Simulation summary

According to HSE06 hybrid DFT, neutral interstitial Au in monoclinic NbAu<sub>2</sub>Ag in Cm, monoclinic (36-atom cell, from the pure elements) (remark: doubtful: it includes the strain energy of another functional's geometry) has an E<sub>form</sub> of 3.66 eV.

At the r2SCAN meta-GGA level, a Sr-on-Ta substitution in L12 TaRh<sub>3</sub> (1 in 8) (remark: doubtful) shows a ΔE<sub>sub</sub> of 3.15 eV.

According to r2SCAN meta-GGA, tetragonal TiWRu<sub>3</sub>Co<sub>3</sub> in P4mm, tetragonal has an a-axis lattice constant of 3.699 angstrom and a length of lattice vector c of 7.413 angstrom.

According to r2SCAN meta-GGA, tetragonal Nb<sub>4</sub>VRu in P4/mmm, tetragonal has an a-axis lattice constant of 3.199 angstrom, a length of lattice vector c of 9.657 angstrom, a mass per unit volume of 8.797 g/cm³, a mean distance to the closest neighbouring atom of 2.749 angstrom and a smallest interatomic separation of 2.739 angstrom.

At the HISS level, the (100) facet of orthorhombic In<sub>4</sub>AlAsSb<sub>4</sub> in Imm2, orthorhombic (9.0 Å film) shows an electron affinity (EA) of 3.74 eV.

At the SOGGA11 level, Be4SiGe3P2Sb2As4 in P1 (remark: doubtful: it includes the strain energy of another functional's geometry) shows a formation energy referenced to the P1 phases of Be<sub>2</sub>Ge<sub>2</sub>PSbAs<sub>2</sub> and Be<sub>2</sub>Si<sub>2</sub>PSbAs<sub>2</sub> of -0.169 meV atom⁻¹.

At the DFT (PBEsol) level, the (10-11) facet of rhombohedral Hf<sub>3</sub>N<sub>4</sub> in R-3m, rhombohedral (14.6 Å film) shows an electron affinity (EA) of 4.46 eV.

According to r2SCAN meta-GGA, the (001) facet of orthorhombic Li<sub>2</sub>O in Pnma, orthorhombic (14.6 Å film) has an ionization potential of 3.99 eV.

At the r2SCAN meta-GGA level, the (010) facet of monoclinic ordered PbSe<sub>0.5</sub>Te<sub>0.5</sub> in C2/m, monoclinic (17.8 Å film) shows an electron affinity (EA) of 3.81 eV.

At the HISS level, orthorhombic MoSi<sub>2</sub> in Pnma, orthorhombic shows an electronic density of states near the Fermi level (within about 0.4 eV) of 0.044 states/eV per atom.

According to r2SCAN meta-GGA, a chlorine dopant on a nitrogen site in Mg3AuN in Pm-3m, #221 (sublattice concentration 1/8) (remark: doubtful) has an electronic density of states near the Fermi level (within about 0.4 eV) of 0.301 states/eV per atom.

At the r2SCAN meta-GGA level, monoclinic Mg<sub>6</sub>Cd<sub>9</sub>Bi<sub>2</sub>Se<sub>13</sub> in Cm, monoclinic (far pair) shows an a-axis lattice constant of 13.81 angstrom, a unit-cell parameter b of 13.12 angstrom, a length of lattice vector c of 10.43 angstrom and a shortest Bi···Bi pair distance d<sub>min</sub> of 6.894 angstrom.

At the r2SCAN meta-GGA level, a Mn-on-Sc substitution in AlB2-type ScB<sub>2</sub> in P6/mmm, hexagonal (1 in 8) shows an a-axis lattice constant of 3.118 angstrom, a length of lattice vector c of 3.490 angstrom, a mean dopant–neighbour distance over the 12 closest atoms of 2.488 angstrom and a volumetric strain based on volume per atom of -2.538 %.

According to PBEsol+SOC, the (110) facet of tetragonal Ti<sub>2</sub>Ag<sub>3</sub> in P4/nmm, tetragonal (4.7 Å film) (remark: doubtful: it includes the strain energy of another functional's geometry) has a surface energy γ of 1.50 J m-2.

At the r2SCAN meta-GGA level, Cu2ZnSiTe2Se2 in P1 shows a volume of 23.8 Å³/atom.

According to PET-OMat-S+D3(BJ) (machine-learned potential), monoclinic GaGeSe in C2/m, monoclinic has a Hill shear modulus of 21.60 GPa, an E<sub>VRH</sub> of 54.34 GPa and a ν<sub>VRH</sub> of 0.258.